Computed values

FeIr3Zn2 [Cmmm], (010) surface, 6.3 Å film | PBEsol | specific surface energy 2.43 J/m2
(11-20) wurtzite manganese(II) telluride surface, thickness t = 6.6 Å | PBEsol (remark: not the ground state) | net spin moment 2.48 μB per atom
NaLiCaBr4 [Cm, monoclinic] | HSE06 (remark: doubtful: it includes the strain energy of another functional's geometry) | excess enthalpy over a mechanical mixture of C2/m Li2CaBr4 and C2/m Na2CaBr4 15.85 meV per atom
(100) MgCu2GeSe4 surface [I-42m, tetragonal], thickness t = 5.7 Å | HISS | computed minimum direct band gap 3.358 eV
Sc8Cd3Ag [C2/m] | LDA (remark: doubtful: it includes the strain energy of another functional's geometry) | formation enthalpy -0.16 eV atom⁻¹
ZrNb3CN3 [P3m1], neutral C vacancy, 32-atom cell, from the pure elements | HSE06 (remark: doubtful: it includes the strain energy of another functional's geometry) | E_form 1.51 eV
AgBiF4 [P4/mmm], (101) surface, 13.0 Å film | HSE06 | computed energy gap 4.10 eV
TlHF2, (100) film, about 9 Å thick (on the ordered crystal's own axes), with Cl for the outermost F | PBEsol | electron affinity 4.60 eV
ZrCo2P2 [Fmmm, orthorhombic] | r2SCAN | lattice parameter a 5.227 Å | lattice constant b 5.229 Å | c-axis lattice parameter 9.253 Å | density ρ 7.118 g/cm³ | mean distance to the closest neighbouring atom 2.323 Å | average distance between Zr and its 16 nearest neighbours 2.905 Å
(001) MgYPd surface [Pnma, orthorhombic], thickness t = 8.6 Å | HSE06 | work function Φ 3.00 eV
Ti3FeIr2 [P4/mmm, tetragonal] | vdW-DF (remark: doubtful: it includes the strain energy of another functional's geometry) | formation enthalpy -0.71 eV atom⁻¹
(001) NaMoF6 surface [Fm-3m, cubic], thickness t = 8.4 Å | PBEsol | net spin moment 0.12 μB per atom
Nb2W2S5Se3 [P1, triclinic] | rVV10 | density of states N(E) averaged over approximately E_F ± 0.4 eV 0.413 states/eV per atom
Ti4CuBi2 [C2/c] | LDA | density of states N(E) averaged over approximately E_F ± 0.4 eV 1.283 states/eV per atom
TiSnS2Se2 [Imm2], (110) surface, 10.2 Å film | r2SCAN | VBM depth below vacuum 6.07 eV
Rb2CuTaSe4 [P-1, triclinic], Cd_{Cu} defect, 1/4 substitution | PBEsol (remark: doubtful: it relaxed to a cell whose proportions differ from the given one's by over 8%) | net μ_spin per cell 1 Bohr magnetons | maximum atom-resolved spin moment 0.189 Bohr magnetons
K2TiRuO6 [Fm-3m, cubic], neutral V_{K} defect, 40-atom supercell, referenced to the pure elements | HSE06 (remark: doubtful: it includes the strain energy of another functional's geometry) | E_form 4.03 eV
(001) Ag3Al surface [C2/c, monoclinic], thickness t = 4.7 Å | mBEEF (remark: doubtful: it includes the strain energy of another functional's geometry) | specific surface energy 0.77 J/m2
(101) Zr4NiGa surface [P4/mcc, tetragonal], thickness t = 6.1 Å | r2SCAN | work function Φ 3.61 eV
PtTa2S4Se2, Br_{Se} defect in a sheet, 1/10 substitution | r2SCAN | ΔE_sub 0.12 eV
Ba2CuO3 [Immm, orthorhombic], Br_{O} defect (next to 2 Cu), 1/15 substitution | r2SCAN | density of states N(E) averaged over approximately E_F ± 0.4 eV 0.101 states/eV per atom
K2Sn3Te5 [C2/m], (100) surface, 6.8 Å film | BEEF-vdW | electron affinity 3.58 eV
In2GaSb3 [C2/m, monoclinic], Sn_{Ga} defect, 1/4 substitution | r2SCAN (remark: doubtful) | ΔE_sub -0.06 eV
Ti6Bi2N, thin film exposing the (0001) face, ≈14-Å-thick layer, indices in the ordered crystal's lattice basis | HSE06 | computed energy gap 0.00 eV